Calculated properties

| crystal | symmetry | case | functional | remark | result | expt. |
|---|---|---|---|---|---|---|
| rock-salt BaTe | Fm-3m | (110) surface, 12.5 Å film | DFT-PBE | - | ionization potential 3.85 eV | BaTe (cubic, Fm-3m): ionisation energy 4.8 eV (298 K, photoelectric threshold) |
| NbMoS2Se2 | P3m1 | - | r²SCAN+D3(BJ) | doubtful | density of states within about 0.4 eV of the Fermi level 0.369 states/eV per atom | - |
| ferroselite (FeSe2) | - | (010) slab, slab thickness = 14.5 Å | DFT-PBEsol | doubtful | ionization potential 4.97 eV | - |
| GeSb2Te4 | R-3m | In replacing Ge, on 1 of 4 sublattice sites | DFT-r2SCAN | - | density of states within about 0.4 eV of the Fermi level 0.428 states/eV per atom | - |
| PbSSe3Sn3 | P4/mmm | - | PET-OMat-S (machine-learned potential) | - | bulk modulus 46 GPa | - |
| ordered Ta0.25Nb0.75C | P-6m2 | neutral B interstitial, 32-atom supercell | DFT-PBEsol | - | density of states within about 0.4 eV of the Fermi level 0.348 states/eV per atom | - |
| Ti3S4 | P63/m | - | DFT-PBEsol | - | lattice constant a 9.385 Å; lattice constant c 3.340 Å; density 3.543 g/cm³; mean distance to the nearest neighbour 2.401 Å; shortest distance between two atoms 2.393 Å | Ti3S4 (R-3m): density 3.82 g/cm³ (X-ray density, X-ray powder diffraction) |
| N3Nb2Ta3Zr | Cm | - | DFT-PBE | - | density of states within about 0.4 eV of the Fermi level 0.343 states/eV per atom | - |
| Cd9HgS12Zn2 | Cm | - | DFT-PBEsol | - | formation energy -0.61 eV/atom | - |
| V3S4 | P63/m | neutral S vacancy (6-fold site), 28-atom cell | DFT-r2SCAN | - | density of states within about 0.4 eV of the Fermi level 0.536 states/eV per atom | - |
| C2MnV | P-6m2 | neutral vanadium vacancy, 36-atom supercell, referenced to the pure elements | optB88-vdW | doubtful: it includes the strain energy of another functional's geometry | formation energy 3.95 eV | - |
| S5SeZn6 | P3m1 | neutral Se interstitial, 36-atom supercell | DFT-PBE | - | largest shift of a host atom 1.087 Å | - |
| ordered Si0.5Ge0.25Sn0.25 | P3m1 | P replacing Ge, on 1 of 9 sublattice sites | DFT-PBEsol | - | substitution energy -0.12 eV | - |
| ordered Mg0.5Zn0.5O | R3m | neutral O interstitial, 28-atom supercell, referenced to the pure elements | DFT-PBE | - | formation energy 1.45 eV | - |
| Al2AsGaSb2 | P3m1 | - | PET-OMat-S (machine-learned potential) | - | formation energy -0.22 eV/atom | - |
| (110)-oriented ordered Cs0.5K0.5F surface | P4/mmm | slab thickness = 5.8 Å | DFT-PBE | - | ionization potential 5.19 eV | - |
| MgGeN2 | R3m | (11-20) surface, 6.4 Å film | r²SCAN+D3(BJ) | - | ionization potential 5.23 eV | - |
| (010)-oriented ordered In0.5Al0.5N surface | Cm | slab thickness = 8.3 Å | PET-OMat-S (machine-learned potential) | - | surface energy 1.55 J/m2 | - |
| (11-20)-oriented ordered Sc0.5Ga0.5N surface | P3m1 | slab thickness = 6.7 Å | DFT-PBE | - | electron affinity 2.57 eV | - |
| (100)-oriented AsNbP surface | C2/m | slab thickness = 7.9 Å | DFT-PBEsol | - | calculated band gap 0.00 eV | - |
| ordered SnSe0.5S1.5 | R-3m | - | PET-MAD-S 1.6 (machine-learned potential) | - | formation energy -0.49 eV/atom | - |
| (100)-oriented GeNiRuSi surface | P21 | slab thickness = 14.0 Å | DFT-PBE | - | surface energy 1.48 J/m2 | - |
| CaCuP | P63/mmc | - | DFT-PBE | - | formation energy -0.88 eV/atom | - |
| FeMnP2S6 | C2 | 2D slab, 1L | rev-vdW-DF2 | - | work function 5.36 eV | - |